First-principles data

[rev-vdW-DF2] bimolecular surface reaction of Al(CH₃)₃ and RuF₅ adsorbates to Al(CH₃)₃F and RuF₄ adsorbates on the (0001) face of ruthenium (remark: this method missed its lab check; a lower path, on which other bonds change too, may exist; the barrier may be far too high, as the top wasn't joined to the reactant; no saddle, as the path falls straight to the products; further bonds break past the saddle): energy of the proposed path's top above the separately adsorbed reactants = 0.43 eV